Simulation summary

1. ZrCoCuIn (space group F-43m, cubic): r²SCAN CIELAB lightness 73, a* coordinate in CIELAB color space -1, b* (CIELAB color) 4, C* 4
2. Hf6InSb2 (space group P-62m, hexagonal): r²SCAN CIELAB lightness 79, a* coordinate in CIELAB color space -4, b* (CIELAB color) 13, C* 13
3. Ru2TiAl (space group P4/mmm, tetragonal): r²SCAN CIELAB lightness 77, a* coordinate in CIELAB color space -2, b* (CIELAB color) -4, C* 5
4. Y2AgGa3 (space group P63/mmc, hexagonal): r²SCAN CIELAB lightness 76, a* coordinate in CIELAB color space 2, b* (CIELAB color) 1, C* 3
5. YIrAl4 (space group Pmma, orthorhombic): r²SCAN CIELAB lightness 81, a* coordinate in CIELAB color space -1, b* (CIELAB color) 3, C* 4
6. PdTe2 (space group Pnnm, orthorhombic): r²SCAN+rVV10 CIELAB lightness 78, a* coordinate in CIELAB color space 3, b* (CIELAB color) 11, C* 11
7. Zr5Ge3 (space group P63/mcm): r²SCAN CIELAB lightness 76, a* coordinate in CIELAB color space 3, b* (CIELAB color) 0.00, C* 3
8. Mg8PdCu2 (space group Immm, orthorhombic): r²SCAN CIELAB lightness 88, a* coordinate in CIELAB color space -5, b* (CIELAB color) -2, C* 5
9. LaPd2Al8 (space group C2/m): r²SCAN CIELAB lightness 81, a* coordinate in CIELAB color space 2, b* (CIELAB color) 0.00, C* 2
10. PtAg2Au4 (space group C2/m, monoclinic): r²SCAN CIELAB lightness 83, a* coordinate in CIELAB color space 1, b* (CIELAB color) 8, C* 8
11. La2YMg3Ir2Pt (space group Amm2, orthorhombic): r²SCAN CIELAB lightness 79, a* coordinate in CIELAB color space 0.00, b* (CIELAB color) 0.00, C* 0.00
12. Sc8Ge3PTe4 (space group R-3m): r²SCAN CIELAB lightness 69, a* coordinate in CIELAB color space 5, b* (CIELAB color) 0.00, C* 5
13. Ti2RhPdCu2Al2 (space group P-4m2, tetragonal): r²SCAN CIELAB lightness 74, a* coordinate in CIELAB color space 3, b* (CIELAB color) 7, C* 8
14. NbRhB3 (space group Cmcm): r²SCAN CIELAB lightness 79, a* coordinate in CIELAB color space -3, b* (CIELAB color) 3, C* 4
15. BaCuZnGe2 (space group I-4m2, tetragonal): r²SCAN CIELAB lightness 74, a* coordinate in CIELAB color space -1, b* (CIELAB color) -3, C* 3
16. La4Mg5Co2 (space group P2/m): r²SCAN CIELAB lightness 81, a* coordinate in CIELAB color space 1, b* (CIELAB color) 3, C* 4